When CaV2(AsO4)2F2 (space group C2) is calculated with r²SCAN+U, the phonon mean free path at 50% cumulative lattice thermal conductivity at 300 K (BTE, r2SCAN+U) is 13.6 nm and the four-phonon contribution to the total scattering rate of heat-carrying phonons at 300 K (BTE, r2SCAN+U) is 15.1 %.

When the (110) face of RuC4O4 (ruthenium tetracarbonyl) (space group Ibam) is calculated with r²SCAN+rVV10, the surface energy γ is 0.1 J m⁻².

We ran HSE06 on Ca4TiN4 (space group P-1) and found that its calculated smallest direct gap is 2.66 eV.

When sarcopside-type nickel phosphate is calculated with Boltzmann equation in r²SCAN+U (remark: without scattering by spins), the lattice thermal conductivity anisotropy κ_max/κ_min at 300 K (r2SCAN+U, BTE) is 1.67, the minimum over directions of the lattice thermal conductivity κ_l at 300 K from Boltzmann transport using r2SCAN with a Hubbard U correction is 6.15 W/mK and the Tr(κ_ph)/3 at 300 K from the phonon Boltzmann equation at the r2SCAN+U level is 8.47 W/mK.

When Cd2SnSiN4 (space group Pmn2_1) is calculated with r²SCAN, the bulk elastic modulus is 157 GPa.

We ran r²SCAN on Sr2Pd7ZnP3 (space group I-4m2) and found that its volume per atom is 17 Å³/atom.

We ran r²SCAN on ordered Cd0.25Zn0.75S (space group I-42m) and found that its band gap temperature coefficient near 300 K at fixed lattice (r2SCAN phonons) is -0.377 meV/K.

When AgCdAlTe3 (space group Cm) is calculated with r²SCANh, the formation energy is -0.5 eV per atom.